Simulation summary

RbCuSe (P6$_3$/mmc) was studied in r²SCAN+rVV10, where its E$_f$ equals -0.78 eV per atom.
Ag$_2$ZnGeTe$_4$ (I$\bar{4}$2m) was studied in r²SCAN+rVV10, where its atomic volume equals 30.1 Å³/atom.
CuFe2Se3 (Pnma) was studied in r²SCAN, where its largest site-resolved magnetic moment equals 3.31 μB, its saturation magnetisation μ_0M_s equals 0.00 T and its energetic preference for ferromagnetism over the lowest-lying alternative ordering equals -335 meV per magnetic atom.
Zr$_4$Mo$_4$Ge$_3$C$_5$ (P$\bar{3}$m1) was studied in r²SCAN, where its r2SCAN logarithmically averaged phonon energy ħω_log equals 16.3 meV, its London magnetic penetration depth of the defect-free crystal from r2SCAN equals 105 nm, its intrinsic coherence length ξ$_0$ from r²SCAN equals 32 nm, its r2SCAN superconducting gap anisotropy on the Fermi surface equals 58 % and its r2SCAN-calculated λ × mean-squared phonon energy equals 665 meV².
Zr$_3$OS$_5$ (Cm) was studied in HSE06 with spin-orbit coupling where it matters, over all directions, where its conduction-band effective mass equals 0.75 m_e.
Ta3In5Pb2Bi5 (P4/nmm) was studied in r²SCAN, where its E$_f$ equals 0.04 eV per atom.
Nd$_2$Zn$_6$SnGe$_2$ (Amm2) was studied in r²SCAN, where its atomic volume equals 19.4 Å³/atom.
Rb$_3$As$_9$P$_2$ (Pbcn) was studied in r²SCAN+rVV10, where its shear modulus G equals 3 GPa and its Young modulus equals 9 GPa.
Within r²SCAN, MgTi$_2$N$_3$ (Immm) (spin-orbit: if heavy) is found to have a r2SCAN square-wire resistivity ρ (w = 8 nm, T = 300 K, any SOC correction included) of 33.2 μΩ cm.
Within r²SCAN, CsAgGe$_2$Cl$_6$(100) surface (Pa$\bar{3}$) is found to have an IP of 7.00 eV.
GeOF2 (Pna21) was studied in r²SCAN, where its wavenumber of the strongest IR band equals 892 cm-1, its maximum IR mode intensity equals 393 km/mol per formula unit, its total integrated infrared absorption intensity per unit volume equals 19.27 km/mol per Å³, its relative contribution of the strongest band to the total infrared intensity equals 34 % and its maximum phonon frequency ω$_{max}$ at the Gamma point (no NAC) equals 963 cm-1.
CdZnTe$_2$(100) surface (I$\bar{4}$2d) was studied in r²SCAN+rVV10, where its surface energy equals 0.50 J/m^2.
NbSbO$_5$ (Cc) was studied in HSE06, where its magnetic moment equals 0.00 μB/atom.
Within r²SCAN, V2P3 (C2/m) is found to have a bulk elastic modulus of 158 GPa.
MnFeSi$_2$(11$\bar{1}$) surface (P2$_1$) was studied in r²SCAN, where its surface energy equals 2.04 J/m^2.
Within r²SCAN, AgThNTe (P4/nmm) is found to have an E$_f$ of -1.34 eV per atom.
LiAlSi$_7$As$_2$ (C2/m) was studied in r²SCAN, where its E$_f$ equals -0.20 eV per atom.
Within r²SCAN, Mg$_5$Hf$_7$Zr$_2$N$_{14}$(10$\bar{1}$) surface (C2/m) is found to have a surface energy of 1.46 J/m^2.
Within r²SCANh, HfGeO$_4$ (Cmcm) is found to have an electronic part of the relative permittivity (ε$_{el}$) of 3.48, a frequency of the lowest-lying optic mode at the zone centre of 80 cm-1 and a highest zone-centre vibrational frequency including the LO shift of 952 cm-1.
Within HSE06, TlAlSe$_2$ (I4/mcm) is found to have a calculated lowest direct bandgap of 1.02 eV and a calculated band gap including spin-orbit coupling of 0.79 eV.
Within r²SCAN+U, Li$_5$Cr$_2$V$_5$O$_{12}$ (P1) is found to have a magnetic moment of 0.00 μB/atom.
Cs$_2$BaIr (Cmcm) was studied in optB86b-vdW, where its atomic volume equals 48.2 Å³/atom.
As2TeO8 (C2/m) was studied in HSE06, where its calculated lowest direct bandgap equals 2.71 eV.
Mg$_3$CdS$_4$ (Pm$\bar{3}$m) was studied in HSE06, where its calculated bandgap energy equals 1.54 eV.
Within r²SCAN, the (100) surface of Te2Se (C2) is found to have a surface energy of 0.11 J/m^2.
Fe$_{13}$Si$_3$ (Pm$\bar{3}$m) was studied in phonons alone in PBEsol, with the spins held in order, at 300 K, where its phonon-limited electron MFP at 300 K equals 4.4 nm and its phonon contribution to the electrical resistivity at 300 K equals 30.82 μΩ cm.
CdAs$_2$Cl$_2$ (R$\bar{3}$m) (temperature: 900, bands: hse06, carriers: electrons, doping: 19) was studied in strained cells' stresses (r²SCAN+D4), where its P-wave modulus (AMSET input) equals 40 GPa.
Within Meep, on r²SCAN with the gap of HSE06, SrCaSbI (R3m) is found to have a 193 nm extinction ratio as a wire-grid polarizer of 22.4 dB and an optical transmission through the wire-grid polarizer (WGP) at 193 nm of 27 %.
Hf3ZrC4 (R-3m) was studied in r²SCAN, where its atomic volume equals 12.6 Å³/atom.
Mg$_2$AgIn (P4/mmm) (spin-orbit: if heavy) was studied in phonons alone in r²SCAN, at 300 K, where its phonon-limited electrical resistivity at 300 K (r2SCAN, including any spin-orbit correction) equals 8.32 μΩ cm and its conduction-electron mean free path at 300 K calculated with r2SCAN plus any correction for spin-orbit interaction equals 12.8 nm.
CsTlTi$_4$V$_6$O$_{24}$ (R$\bar{3}$) (temperature: 300) was studied in Boltzmann equation in the hybrid HSE06, where its mean phonon thermal conductivity at 300 K from Boltzmann transport with the HSE06 hybrid functional equals 1.48 W/m·K, its smallest principal value of the HSE06 BTE lattice thermal conductivity tensor at 300 K equals 1.47 W/m·K, its highest-to-lowest directional ratio of lattice thermal conductivity κ$_l$ at 300 K obtained by solving the BTE with HSE06 equals 1.02, its average phonon broadening relative to mode frequency at 300 K from the BTE with the HSE06 hybrid functional equals 6.10 % and its relative coherence contribution to the lattice thermal conductivity at 300 K (BTE, HSE06) equals 63.65 %.
Within r²SCAN, the (113) surface of Al2AsP (P-4m2) is found to have a surface energy of 1.18 J/m^2.